Simulation summary

## MgPtAl (P63/mmc)
DFT (LDA) results
electronic DOS in a window of about ±0.4 eV centered on the Fermi energy: 0.305 states/eV per atom

## WPt2Pd2 (C2/m)
TPSS results
electronic DOS in a window of about ±0.4 eV centered on the Fermi energy: 0.735 states/eV per atom

## monoclinic Ca$_2$HfTiSb$_4$ (P2$_1$/m, no. 11), 2/2 SL
DFT-HSE06 results
electronic DOS in a window of about ±0.4 eV centered on the Fermi energy: 0.197 states/eV per atom

## cubic Hf$_2$FeIr (Fm$\bar{3}$m, no. 225)
LAK results
electronic DOS in a window of about ±0.4 eV centered on the Fermi energy: 0.456 states/eV per atom
spin polarization P close to the Fermi level: 20.43 %
maximum spin magnetic moment on a single atom: 1.981 μB

## Ta6RhSb (P-4m2), 2 + 2 superlattice
DFT-r2SCAN results
electronic DOS in a window of about ±0.4 eV centered on the Fermi energy: 0.695 states/eV per atom

## trigonal ZrTiMo$_2$Mg$_2$C$_2$ (P3m1, no. 156), 1/1 SL
AM05 results
electronic DOS in a window of about ±0.4 eV centered on the Fermi energy: 0.696 states/eV per atom

## rhombohedral Hf$_3$Nb$_3$Si$_2$ (R32, no. 155), 1/1 SL
DFT-HSE06 results
electronic DOS in a window of about ±0.4 eV centered on the Fermi energy: 0.871 states/eV per atom

## monoclinic NaLiTiCrSe$_4$ (P2/m, no. 10), 1/1 SL
DFT-r2SCAN results
electronic DOS in a window of about ±0.4 eV centered on the Fermi energy: 0.331 states/eV per atom
spin polarization P close to the Fermi level: 98.09 %
maximum spin magnetic moment on a single atom: 3.261 μB

## orthorhombic SrNiPdGaSi (Pma2, no. 28), 2/2 SL
AM05 results
electronic DOS in a window of about ±0.4 eV centered on the Fermi energy: 0.604 states/eV per atom

## trigonal ZrNiAuAl (P$\bar{3}$m1, no. 164)
DFT-r2SCAN results
electronic DOS in a window of about ±0.4 eV centered on the Fermi energy: 0.454 states/eV per atom

## tetragonal Pd$_4$NiCu$_3$ (P4/mmm, no. 123)
DFT-r2SCAN results
electronic DOS in a window of about ±0.4 eV centered on the Fermi energy: 0.676 states/eV per atom
spin polarization P close to the Fermi level: -43.04 %
maximum spin magnetic moment on a single atom: 1.121 μB
orbital moment of the most magnetic element: 0.096 μB

## monoclinic IrRuO$_4$ (P2$_1$/c, no. 14), 1/1 SL
revTPSS results
electronic DOS in a window of about ±0.4 eV centered on the Fermi energy: 0.564 states/eV per atom

## tetragonal Zn$_2$VSe$_4$ (I$\bar{4}$, no. 82)
DFT-r2SCAN results
electronic DOS in a window of about ±0.4 eV centered on the Fermi energy: 0.261 states/eV per atom
spin polarization P close to the Fermi level: 99.68 %
maximum spin magnetic moment on a single atom: 1.249 μB

## rhombohedral TaSeS (R3m, no. 160), 1/1 SL
DFT-PBEsol results
electronic DOS in a window of about ±0.4 eV centered on the Fermi energy: 0.644 states/eV per atom

## Ba3Ca3S5 (C2/m), 2 + 2 superlattice
SCAN+rVV10 results
electronic DOS in a window of about ±0.4 eV centered on the Fermi energy: 0.332 states/eV per atom

## PdNiGe (P4/nmm)
r2SCAN-L results
electronic DOS in a window of about ±0.4 eV centered on the Fermi energy: 0.225 states/eV per atom

## tetragonal RhCu$_4$ (I4/m, no. 87)
DFT-r2SCAN results
remark: doubtful: the average over energy may be far from the value at the Fermi level itself, and can even change the other way
electronic DOS in a window of about ±0.4 eV centered on the Fermi energy: 0.569 states/eV per atom

## tetragonal CaLiGa$_3$ (I$\bar{4}$m2, no. 119)
OFR2 results
electronic DOS in a window of about ±0.4 eV centered on the Fermi energy: 0.349 states/eV per atom

## orthorhombic MoAsP (Pmc2$_1$, no. 26), 1/1 SL
r2SCAN+D3(BJ) results
electronic DOS in a window of about ±0.4 eV centered on the Fermi energy: 0.195 states/eV per atom

## tetragonal TaIrRhZn (I$\bar{4}$m2, no. 119)
OFR2 results
electronic DOS in a window of about ±0.4 eV centered on the Fermi energy: 0.301 states/eV per atom

## rhombohedral Hf$_2$CTe (R3m, no. 160)
DFT-HSE06 results
electronic DOS in a window of about ±0.4 eV centered on the Fermi energy: 0.145 states/eV per atom

## monoclinic Ti$_2$TaNbC$_3$ (P2$_1$/m, no. 11), 2/2 SL
DFT-r2SCAN results
electronic DOS in a window of about ±0.4 eV centered on the Fermi energy: 0.363 states/eV per atom

## orthorhombic ZrTiNi$_2$Pd$_2$ (Cmmm, no. 65), 1/1 SL
vdW-DF-cx results
electronic DOS in a window of about ±0.4 eV centered on the Fermi energy: 0.779 states/eV per atom

## orthorhombic BaSrAu$_2$P$_2$ (Pmm2, no. 25), 2/2 SL
HSE12s results
electronic DOS in a window of about ±0.4 eV centered on the Fermi energy: 0.137 states/eV per atom